DFT results

According to r2SCAN+rVV10, the reaction 1/2 I2(g) → I(surface) on bare Cu(110) following iodine adsorption, 5.6 × 10¹⁴ cm⁻² I added (surface unit cell of 0.72 nm²) (remark: this method missed its lab check) has a mean energy change of the reaction on going from zero to this coverage of -2.27 eV and a mean reaction energy between 2.8 nm⁻² and this coverage of -2.23 eV.
At the r2SCAN + T-matrix and Boltzmann transport level, Zr on Si's site in 4H-SiC in P63mc (4H polytype, quasi-cubic (k) Si site, neutral, 1e20 defects/cm³, averaged over directions) (remark: this method missed its lab check) shows a phonon thermal conductivity degradation (T = 300 K) of 61 % and a defect-induced thermal resistivity at 300 K of 3.7 m K/kW.
According to LAK with a full core hole on r2SCAN geometries, a hydroxyl's O at interstitial H (charge +1) in a-InGaZnO$_4$ (cooling rate 3 K/ps) (remark: such values missed their lab check; a learned potential made the glass; most sites include a lasting rearrangement of the glass) has a defect-induced shift of the O K-edge XANES centroid for the same atom (mean of 15 sites) of 0.96 eV, a lowest value over 15 sites of the oxygen K-edge X-ray absorption centroid shift, referenced to the same atom without the defect of 0.58 eV, a highest value over 15 sites of the oxygen K-edge X-ray absorption centroid shift, referenced to the same atom without the defect of 1.34 eV and a variability (1 SD) of the shift in the intensity-weighted mean energy of the O K-edge absorption across 15 sites of 0.23 eV.
At the CCSD(T)-corrected RPA+rSE//r2SCAN+rVV10 level, pyridine adsorbed on α-quartz SiO2(0001) with 9.7 geminal silanols per nm² (coverage 0.70 per nm², intact) (remark: this method missed its lab check) shows an adsorption energy, negative when adsorption is favourable of -0.57 eV.
According to r2SCAN with semicore states, a Ga atom (bonded to 4 O at 1.80 to 1.88 Å) in amorphous multicomponent oxide with In, Ga and Zn cations in a mole ratio of 4:2:3 (defect-free, melt-quenched sample 3) (remark: such values missed their lab check; a learned potential made the glass; the sign means little, as η is near 1) has a ⁷¹Ga quadrupole coupling constant (C_Q) of -16.9 MHz.
According to ωB97M-V//ωB97X-D3(BJ), gaseous PPhCl (name: chloro(phenyl)phosphorus) (remark: not checked against measurements) has an electron affinity (adiabatic) of 1.63 eV.
At the transition-state theory on r2SCAN+rVV10 level, the reaction Hf(NMe2)4 → C8H23HfN4* + H* (by C-H scission; Hf(NMe2)4 = tetrakis(dimethylamido)hafnium) at a full inhibitor layer of acetic acid (bound by AcOH → C2H3O2* + H*; 3.2 per nm²), less one molecule per cell, on clean C54-TiSi$_2$(001) (1.57 nm² periodic slab, gas held at 10 Pa) (remark: not checked against measurements; the slab has a lower form; with estimated vibrations) shows an activation energy of the reaction from the adsorbed state, from the local Arrhenius slope at 250 °C of 1.06 eV, a log10 of the attempt frequency for reaction from the adsorbed state in s⁻¹ at 250 °C of 13.1, a log10 of the forward rate constant from the adsorbed state (s⁻¹) at 250 °C of 2.9, a decadic logarithm of the reverse reaction rate constant, k in s⁻¹, at 250 °C of 10.1 and a log10 of the probability of reaction per gas-surface collision at 250 °C of -5.6.
According to r2SCAN, an O atom (bonded to 1 Ga and 3 Zn; 2.33 Å from the defect) at interstitial H (charge -1; as H on metal; nearest metals In at 1.8 Å, Zn at 1.9 Å, Zn at 1.9 Å, Zn at 2.3 Å and Ga at 3.2 Å) in amorphous multicomponent oxide with In, Ga and Zn cations in a mole ratio of 2:1:1 (remark: such values missed their lab check; a learned potential made the glass; usually not the lowest form at this charge) has an electric quadrupole coupling constant C_Q of the O-17 nucleus of 3.73 MHz and an asymmetry parameter of the nuclear quadrupole interaction of 0.43.
According to a mean-field microkinetic model on r2SCAN+rVV10//rev-vdW-DF2 (worse than guessing on published processes), thermal ALD of Mo on Mo(110) from Mo(CH2CHCHCH2)3, then H2O (doses: 10 Pa for 2 s then 100 Pa for 10 s, with 5 s purges) (remark: this model missed its lab check; the precursor already loosens a ligand as it lands; the model has no sink for the precursor's carbon, so any that stays limits growth; saturation is unsure, as dense layers rebuild the surface; no growth of Mo, with solid MoO2 favoured; that may be false, as this functional puts deposition too far uphill) has a net Mo gain per ALD cycle at a substrate temperature of 100 °C of 0.00 atoms/nm², a net Mo gain per ALD cycle at a substrate temperature of 200 °C of 0.00 atoms/nm² and a net Mo gain per ALD cycle at a substrate temperature of 300 °C of 0.00 atoms/nm².
At the PBEsol on HSE06 geometries level, a Si dangling bond (backed by three Si, a model of the Pb1 centre) (charge -1; 0.7 Å into the Si from the interface; nearest its centre are Si at 0.0 Å, Si at 2.3 Å and Si at 2.3 Å) in a stack of SiO$_2$ film on the Si(001) substrate in model 3 (remark: atoms' shifts narrowly missed their lab check; one small model of the interface) shows an initial-state Si 2p binding energy shift due to the defect, for a single atom 0.0 Å from the defect centre of -1.09 eV, a defect-induced initial-state Si 2p binding-energy shift averaged over 3 atoms 2.3 Å from the defect center of -0.51 eV, an initial-state ΔBE(O 1s) due to the defect (single atom, lower ΔBE of 2 site types 3.2 Å from defect center) of -0.55 eV, an initial-state O 1s core-level shift (CLS) in binding energy due to the defect for a single atom at 3.2 Å from its centre (higher in value of 2 inequivalent sites there) of -0.42 eV, an initial-state O 1s binding energy shift due to the defect, for a single atom 3.3 Å from the defect centre of -0.41 eV and an initial-state O 1s binding energy shift due to the defect, for a single atom 3.4 Å from the defect centre of -0.51 eV.
According to PBEsol + non-self-consistent spin-orbit coupling on rescaled r2SCAN geometries, a free-standing wire, 0.81 nm across and running along [111], of RhAl in Pm$\bar{3}$m (modeled as a periodic Al$_{10}$Rh$_{10}$ cell of 20 atoms) has a Fermi-level DOS per atom of 0.339 states/(eV atom).
According to harmonic transition-state theory on rev-vdW-DF2, the reaction Ti(HBr)N* → TiN* + HBr* on N/Ti-terminated TiN(100) (remark: this method missed its lab check on barriers; freeing the products takes more than this barrier; only an estimate, as no saddle converged; a reactant or product has no intact minimum) has a log10 k$_{fwd}$ (s⁻¹) at 200 °C of 10.0, a log10 k$_{fwd}$ (s⁻¹) at 300 °C of 10.4 and a log10 k$_{fwd}$ (s⁻¹) at 400 °C of 10.7.
At the r2SCAN+rVV10 level, a shorted capacitor of polar (Pca21) HfO2 (001) between CoAl(110) electrodes (8 cation planes thick, CsCl-type CoAl strained to fit the film, abrupt single-domain model, polarization counted from cubic fluorite) (remark: this method missed its lab check; the electrode is strained by up to 7.3%; includes any change in the interface's bonding) shows a switching-induced shift of the electron injection barrier (P away from minus toward the electrode) of -0.94 eV, a change in electron Schottky barrier height on polarization reversal, scaled to a thick film (P away from minus toward the electrode) of -0.77 eV and a λ$_{eff}$ of the electrode/film interface of -0.062 Å.
According to binary-encounter-Bethe (BEB) theory on Hartree-Fock orbitals with an ωB97M-V threshold, gaseous SiH4 (name: silane) (remark: not checked against measurements) has an electron energy E$_{max}$ at peak ionization cross section of 60 eV.
At the HSE06 on r2SCAN+rVV10 geometries level, Al_Hf–V_O complex at the 180° (100) domain wall in orthorhombic Pca2_1 Hf$_{0.5}$Zr$_{0.5}$O$_2$ (tetragonal mode reversed, polar layers unshifted, cations ordered in alternating (001) planes, net defect charge +1, positions (0, 0, 0) and (-0.25, -0.25, 0.25) in the non-polar parent unit cell, O site with CN = 3, 51 Å² of wall per defect pair) (remark: not checked against measurements; uncorrected for its images' field, which can attract the wall) shows an energy difference between the two domains (absolute value) of 0.022 eV.
At the r2SCAN+rVV10 level, one Cu atom on free-standing monolayer h-BN with a single B vacancy, at 2% biaxial tension (where it lands) (remark: this method missed its lab check) shows an out-of-plane distance from the center plane of the sheet of 0.80 Å.
At the rev-vdW-DF2 level, NH2 adsorbed on Ru(0001) precovered with 1.9 chd per nm² (1.59 nm² cell, chd: 1,3-cyclohexadiene) (remark: this method missed its lab check on clean surfaces; the clean surface's cell may differ in width) shows an E$_{ads}$ − E$_{ads}$(clean surface), positive if weaker of 0.11 eV.
According to transition-state theory on r2SCAN+rVV10, pentanenitrile adsorbed on bare W(110) (1.13 nm² cell, gas at 10 Pa) has a log10(equilibrium coverage) of the molecularly adsorbed species at 250 °C, as a fraction of sites and with reactions neglected of 0.0.
At the HSE06 on r2SCAN+rVV10 geometries level, ZrO$_2$:Ca (Pca2₁, 3.12% cation-site substitution, 1.56% of O sites vacant for charge balance) (Zr$_{31}$CaO$_{63}$ SQS (one configuration), (001) film strained biaxially by 0%, collective polarization reversal with role reversal of polar and spacer layers) shows a calculated band gap (at the transition state) of 5.31 eV.
At the r2SCAN+rVV10 on rescaled rev-vdW-DF2 geometries level, a single Sn_Si defect in the first atomic layer of Co/Si-terminated CoSi(100) (remark: the same calculation in rev-vdW-DF2 missed its lab check on pure metals; the slab may have a lower magnetic state; the clean slab may be magnetic) shows a formation energy of substitutional Sn on the Si site (relative to bulk solid α-Sn and Si) of 0.38 eV.
According to CCSD(T)//ωB97X-D3(BJ), dissociative ionization of gas-phase CF3OCHF2 by electron impact to give CF3OCF2⁺ + H + 2e⁻ (parent molecule: difluoromethyl trifluoromethyl ether) has a thermochemical threshold at 0 K of 12.63 eV.
According to r2SCAN+rVV10//rev-vdW-DF2, breakdown of CH$_3$N(C)CH$_2$CN(CH)CH$_3$ already adsorbed on nickel (111) into CH$_3$N(C)CH$_2$C* and CH$_3$NCH* (remark: not checked against measurements) has an energy of reaction with all species adsorbed separately of -0.68 eV.
According to r2SCAN, a Tc dopant on a Si site in zinc-blende Si$_{0.5}$Ge$_{0.5}$ (chemically ordered alloy, total spin moment of 1 μ_B in the 0 charge state and 0 μ_B in the -1 charge state) (remark: such barriers missed their lab check, and real ones can be far lower) has a classical activation energy for electron capture at charge 0, from the CC diagram of 1.11 eV, a Marcus barrier for electron capture in charge state 0 of 1.29 eV and a Marcus-theory energy barrier to hole capture, initial charge -1 of 0.15 eV.
At the PBEsol ΔSCF on r2SCAN+rVV10 geometries level, a surface Ir atom (bonded to 9 Ir, and to C of the adsorbate; 1.2 Å below the adsorbate-free surface's top heavy atom) beside intact adsorbed benzene on Ir(111) with a quarter monolayer of O adsorbed at fcc hollows in a (2×2) pattern (coverage = 0.98/nm2) (remark: its lab check passed, but had no case like this; a bond of the surface opens) shows a binding energy of the Ir 4f7/2 photoemission line (zero at the Fermi level, calibrated using one measured line) of 60.39 eV and an Ir 4f7/2 binding energy shift relative to the substrate peak of -0.42 eV.